{"formula": "amorphous phase of In-Ga-Zn-O with 4:1:1 cation stoichiometry", "case": "In atom (bonded to 7 O; 2.95 Å from the defect) at interstitial H (charge -1; as H on metal; nearest metals Zn at 1.6 Å, In at 1.9 Å, Ga at 2.8 Å, In at 2.9 Å and Ga at 3.0 Å)", "xc": "r2SCAN", "remark": "not checked against measurements; a learned potential made the glass; usually not the lowest form at this charge; includes a lasting rearrangement of the glass; without the cell's charged background, about 0.2 eV higher per unit of positive charge; with the core hole its sign may differ", "In 1s BE shift (initial state only) vs. mean In BE of the defect-free film [eV]": -0.12, "In 1s BE shift (initial state only, same atom, defective minus pristine) [eV]": -0.15}
{"formula": "amorphous ternary oxide containing indium and zinc in a mole ratio of 2 to 1", "case": "In atom (bonded to 6 O; 3.95 Å from the defect) at an O vacancy holding one H (charge -1; as H on metal; the missing O was bonded to 3 In; nearest metals In at 1.8 Å, In at 2.1 Å, In at 2.7 Å, In at 3.5 Å and In at 3.6 Å)", "xc": "r2SCAN", "remark": "not checked against measurements; a learned potential made the glass; it may ionize in a larger cell; metals trap two of the electrons, and in HSE06 such forms are almost never as stable as charge +1; without the cell's charged background, about 0.2 eV higher per unit of positive charge; with the core hole its sign may differ", "In 1s BE shift (initial state only) vs. mean In BE of the defect-free film [eV]": -0.30, "In 1s BE shift (initial state only, same atom, defective minus pristine) [eV]": -0.02}
{"formula": "amorphous ternary oxide containing indium and gallium in a mole ratio of 2 to 1", "case": "In atom (bonded to 6 O; 3.82 Å from the defect) at interstitial H (charge -1; as a hydroxyl; nearest metals In at 2.6 Å, In at 2.6 Å, Ga at 2.8 Å, Ga at 2.9 Å and In at 2.9 Å)", "xc": "r2SCAN", "remark": "not checked against measurements; a learned potential made the glass; it may ionize in a larger cell; metals trap two of the electrons, and in HSE06 such forms are almost never as stable as charge +1; includes a lasting rearrangement of the glass; without the cell's charged background, about 0.2 eV higher per unit of positive charge; with the core hole its sign may differ", "In 1s BE shift (initial state only) vs. mean In BE of the defect-free film [eV]": -0.13, "In 1s BE shift (initial state only, same atom, defective minus pristine) [eV]": -0.18}
{"formula": "amorphous ternary oxide containing indium and zinc in a mole ratio of 1 to 5", "case": "In atom (bonded to 5 O; 3.58 Å from the defect) at interstitial H (charge +1; as a hydroxyl; nearest metals Zn at 2.2 Å, Zn at 2.3 Å, Zn at 2.4 Å, Zn at 2.5 Å and Zn at 2.6 Å)", "xc": "r2SCAN", "remark": "not checked against measurements; a learned potential made the glass; without the cell's charged background, about 0.2 eV higher per unit of positive charge; with the core hole its sign may differ", "In 1s BE shift (initial state only) vs. mean In BE of the defect-free film [eV]": 0.07, "In 1s BE shift (initial state only, same atom, defective minus pristine) [eV]": -0.08}
{"formula": "amorphous In-Ga-Zn oxide (In:Ga:Zn = 2:1:2)", "case": "In atom (with a share of the trapped electrons; neighbours O at 2.11, 2.13, 2.14 and 2.39 Å; nearest metal Ga at 3.00 Å; 1.9 Å from the defect) at an O vacancy (charge 0; the missing O was bonded to 2 In and 2 Ga; nearest metals In at 1.9 Å, Ga at 2.1 Å, Ga at 2.2 Å, In at 2.4 Å and Zn at 2.9 Å)", "xc": "r2SCAN", "remark": "not checked against measurements; a learned potential made the glass; it may ionize in a larger cell; with the core hole its sign may differ", "In 1s BE shift (initial state only) vs. mean In BE of the defect-free film [eV]": -0.01, "In 1s BE shift (initial state only, same atom, defective minus pristine) [eV]": 0.21}
{"formula": "amorphous ternary oxide containing indium and gallium in a mole ratio of 3 to 1", "case": "In atom (bonded to 6 O; 3.15 Å from the defect) at interstitial H (charge -1; as a hydroxyl; nearest metals In at 2.6 Å, In at 2.6 Å, In at 2.7 Å, In at 2.7 Å and In at 3.1 Å)", "xc": "r2SCAN", "remark": "not checked against measurements; a learned potential made the glass; metals trap two of the electrons, and in HSE06 such forms are almost never as stable as charge +1; includes a lasting rearrangement of the glass; without the cell's charged background, about 0.2 eV higher per unit of positive charge; with the core hole its sign may differ", "In 1s BE shift (initial state only) vs. mean In BE of the defect-free film [eV]": 0.02, "In 1s BE shift (initial state only, same atom, defective minus pristine) [eV]": 0.04}
{"formula": "amorphous ternary oxide containing indium and zinc in a mole ratio of 1 to 1", "case": "In atom (bonded to 5 O; 3.60 Å from the defect) at an O vacancy (charge 0; the missing O was bonded to 3 In; nearest metals In at 2.0 Å, In at 2.3 Å, In at 2.6 Å, Zn at 3.2 Å and Zn at 3.3 Å)", "xc": "r2SCAN", "remark": "not checked against measurements; a learned potential made the glass; it may ionize in a larger cell; with the core hole its sign may differ", "In 1s BE shift (initial state only) vs. mean In BE of the defect-free film [eV]": 0.30, "In 1s BE shift (initial state only, same atom, defective minus pristine) [eV]": 0.08}
{"formula": "amorphous In-Ga oxide (In:Ga = 1:5)", "case": "In atom (bonded to 6 O; to 5 O without the defect; 2.86 Å from the defect) at an O vacancy holding two H (charge +2; as one H on metal and a hydroxyl; the missing O was bonded to 1 In and 2 Ga; nearest metals Ga at 1.8 Å, Ga at 1.9 Å, In at 2.3 Å, Ga at 3.1 Å and Ga at 3.3 Å)", "xc": "r2SCAN", "remark": "not checked against measurements; a learned potential made the glass; without the cell's charged background, about 0.2 eV higher per unit of positive charge; with the core hole its sign may differ", "In 1s BE shift (initial state only) vs. mean In BE of the defect-free film [eV]": -0.03, "In 1s BE shift (initial state only, same atom, defective minus pristine) [eV]": -0.22}
{"formula": "amorphous phase of In-Ga-Zn-O with 2:3:1 cation stoichiometry", "case": "In atom (bonded to 5 O; to 6 O without the defect; 2.35 Å from the defect) at an O vacancy holding one H (charge -1; as H on metal; the missing O was bonded to 3 In and 1 Ga; nearest metals Ga at 2.0 Å, In at 2.3 Å, In at 2.3 Å, In at 2.4 Å and Ga at 2.8 Å)", "xc": "r2SCAN", "remark": "not checked against measurements; a learned potential made the glass; it may ionize in a larger cell; metals trap two of the electrons, and in HSE06 such forms are almost never as stable as charge +1; includes a lasting rearrangement of the glass; without the cell's charged background, about 0.2 eV higher per unit of positive charge; with the core hole its sign may differ", "In 1s BE shift (initial state only) vs. mean In BE of the defect-free film [eV]": 0.10, "In 1s BE shift (initial state only, same atom, defective minus pristine) [eV]": -0.01}
{"formula": "amorphous In-Ga-Zn oxide (In:Ga:Zn = 5:1:3)", "case": "In atom (bonded to 6 O; 3.31 Å from the defect) at an O vacancy (charge +2; the missing O was bonded to 2 In and 2 Zn; nearest metals In at 2.1 Å, Zn at 2.4 Å, In at 2.5 Å, Zn at 2.7 Å and Zn at 2.9 Å)", "xc": "r2SCAN", "remark": "not checked against measurements; a learned potential made the glass; includes a lasting rearrangement of the glass; without the cell's charged background, about 0.2 eV higher per unit of positive charge; with the core hole its sign may differ", "In 1s BE shift (initial state only) vs. mean In BE of the defect-free film [eV]": 0.21, "In 1s BE shift (initial state only, same atom, defective minus pristine) [eV]": 0.05}
{"formula": "amorphous phase of In-Ga-Zn-O with 4:2:3 cation stoichiometry", "case": "In atom (bonded to 6 O; 3.81 Å from the defect) at interstitial H (charge -1; as H on metal; nearest metals Zn at 1.6 Å, In at 2.0 Å, Zn at 2.7 Å, Zn at 2.8 Å and Zn at 3.1 Å)", "xc": "r2SCAN", "remark": "not checked against measurements; a learned potential made the glass; usually not the lowest form at this charge; includes a lasting rearrangement of the glass; without the cell's charged background, about 0.2 eV higher per unit of positive charge; with the core hole its sign may differ", "In 1s BE shift (initial state only) vs. mean In BE of the defect-free film [eV]": 0.25, "In 1s BE shift (initial state only, same atom, defective minus pristine) [eV]": 0.03}
{"formula": "amorphous phase of In-Ga-Zn-O with 2:1:1 cation stoichiometry", "case": "In atom (bonded to 5 O; to 6 O without the defect; 2.60 Å from the defect) at an O vacancy with one H 3.4 Å away (charge -1; as H on metal; the missing O was bonded to 3 In and 1 Zn; the metals nearest to the vacant site are Ga at 1.6 Å, In at 1.7 Å, In at 2.4 Å, Zn at 3.0 Å and In at 3.6 Å)", "xc": "r2SCAN", "remark": "not checked against measurements; a learned potential made the glass; metals trap two of the electrons, and in HSE06 such forms are almost never as stable as charge +1; without the cell's charged background, about 0.2 eV higher per unit of positive charge; with the core hole its sign may differ", "In 1s BE shift (initial state only) vs. mean In BE of the defect-free film [eV]": -0.04, "In 1s BE shift (initial state only, same atom, defective minus pristine) [eV]": -0.19}
{"formula": "amorphous ternary oxide containing indium and zinc in a mole ratio of 5 to 1", "case": "In atom (bonded to 5 O; 3.67 Å from the defect) at interstitial H (charge -1; as H on metal; nearest metals Zn at 1.8 Å, In at 2.0 Å, In at 3.3 Å, In at 3.3 Å and In at 3.4 Å)", "xc": "r2SCAN", "remark": "not checked against measurements; a learned potential made the glass; usually not the lowest form at this charge; without the cell's charged background, about 0.2 eV higher per unit of positive charge; with the core hole its sign may differ", "In 1s BE shift (initial state only) vs. mean In BE of the defect-free film [eV]": 0.20, "In 1s BE shift (initial state only, same atom, defective minus pristine) [eV]": -0.20}
{"formula": "amorphous ternary oxide containing indium and gallium in a mole ratio of 1 to 1", "case": "In atom (bonded to 6 O; 2.80 Å from the defect) at an O vacancy with one H 3.2 Å away (charge -1; as H on metal; the missing O was bonded to 3 In and 1 Ga; the metals nearest to the vacant site are Ga at 1.7 Å, In at 1.8 Å, In at 2.5 Å, Ga at 3.6 Å and Ga at 3.7 Å)", "xc": "r2SCAN", "remark": "not checked against measurements; a learned potential made the glass; metals trap two of the electrons, and in HSE06 such forms are almost never as stable as charge +1; without the cell's charged background, about 0.2 eV higher per unit of positive charge; with the core hole its sign may differ", "In 1s BE shift (initial state only) vs. mean In BE of the defect-free film [eV]": -0.02, "In 1s BE shift (initial state only, same atom, defective minus pristine) [eV]": 0.19}
{"formula": "amorphous InGaZnO4 (cooled at 3 K/ps)", "case": "In atom (bonded to 5 O; 3.72 Å from the defect) at an O vacancy (charge 0; the missing O was bonded to 1 In, 1 Ga and 1 Zn; nearest metals Zn at 1.5 Å, In at 1.6 Å, Ga at 2.6 Å, Ga at 3.3 Å and In at 3.7 Å)", "xc": "r2SCAN", "remark": "not checked against measurements; a learned potential made the glass; with the core hole its sign may differ", "In 1s BE shift (initial state only) vs. mean In BE of the defect-free film [eV]": -0.57, "In 1s BE shift (initial state only, same atom, defective minus pristine) [eV]": -0.05}
{"formula": "amorphous phase of In-Ga-Zn-O with 3:1:2 cation stoichiometry", "case": "In atom (bonded to 5 O and 1 H; to 6 O without the defect; 2.06 Å from the defect) at an O vacancy holding one H (charge -1; as H on metal; the missing O was bonded to 1 In and 2 Zn; nearest metals Zn at 1.8 Å, Zn at 2.0 Å, In at 2.1 Å, In at 3.3 Å and Ga at 3.4 Å)", "xc": "r2SCAN", "remark": "not checked against measurements; a learned potential made the glass; it may ionize in a larger cell; metals trap two of the electrons, and in HSE06 such forms are almost never as stable as charge +1; without the cell's charged background, about 0.2 eV higher per unit of positive charge; with the core hole its sign may differ", "In 1s BE shift (initial state only) vs. mean In BE of the defect-free film [eV]": 0.34, "In 1s BE shift (initial state only, same atom, defective minus pristine) [eV]": 0.42}
{"formula": "amorphous phase of In-Ga-Zn-O with 1:4:1 cation stoichiometry", "case": "In atom (bonded to 6 O; 3.67 Å from the defect) at interstitial H (charge -1; as a hydroxyl; nearest metals Ga at 2.5 Å, Ga at 2.6 Å, In at 2.8 Å, Ga at 2.8 Å and Ga at 3.6 Å)", "xc": "r2SCAN", "remark": "not checked against measurements; a learned potential made the glass; metals trap two of the electrons, and in HSE06 such forms are almost never as stable as charge +1; without the cell's charged background, about 0.2 eV higher per unit of positive charge; with the core hole its sign may differ", "In 1s BE shift (initial state only) vs. mean In BE of the defect-free film [eV]": -0.10, "In 1s BE shift (initial state only, same atom, defective minus pristine) [eV]": 0.00}
{"formula": "amorphous In-Ga-Zn oxide (In:Ga:Zn = 10:1:1)", "case": "In atom (bonded to 5 O; 2.84 Å from the defect) at interstitial H (charge +1; as a hydroxyl; nearest metals Zn at 2.5 Å, In at 2.7 Å, In at 2.8 Å, In at 2.8 Å and In at 3.4 Å)", "xc": "r2SCAN", "remark": "not checked against measurements; a learned potential made the glass; without the cell's charged background, about 0.2 eV higher per unit of positive charge; with the core hole its sign may differ", "In 1s BE shift (initial state only) vs. mean In BE of the defect-free film [eV]": -0.01, "In 1s BE shift (initial state only, same atom, defective minus pristine) [eV]": -0.06}
{"formula": "amorphous In-Ga oxide (In:Ga = 1:2)", "case": "In atom (bonded to 6 O; 3.50 Å from the defect) at an O vacancy holding two H (charge +2; as one H on metal and a hydroxyl; the missing O was bonded to 2 Ga; nearest metals Ga at 1.8 Å, Ga at 2.0 Å, Ga at 2.7 Å, In at 3.3 Å and In at 3.5 Å)", "xc": "r2SCAN", "remark": "not checked against measurements; a learned potential made the glass; without the cell's charged background, about 0.2 eV higher per unit of positive charge; with the core hole its sign may differ", "In 1s BE shift (initial state only) vs. mean In BE of the defect-free film [eV]": -0.40, "In 1s BE shift (initial state only, same atom, defective minus pristine) [eV]": 0.19}
{"formula": "amorphous phase of In-Ga-Zn-O with 5:1:6 cation stoichiometry", "case": "In atom (bonded to 6 O; 2.54 Å from the defect) at interstitial H (charge -1; as a hydroxyl; nearest metals Zn at 2.4 Å, In at 2.4 Å, Zn at 2.4 Å, In at 2.5 Å and Zn at 2.9 Å)", "xc": "r2SCAN", "remark": "not checked against measurements; a learned potential made the glass; the structure isn't a minimum in HSE06; it may ionize in a larger cell; metals trap two of the electrons, and in HSE06 such forms are almost never as stable as charge +1; without the cell's charged background, about 0.2 eV higher per unit of positive charge; with the core hole its sign may differ", "In 1s BE shift (initial state only) vs. mean In BE of the defect-free film [eV]": -0.06, "In 1s BE shift (initial state only, same atom, defective minus pristine) [eV]": 0.21}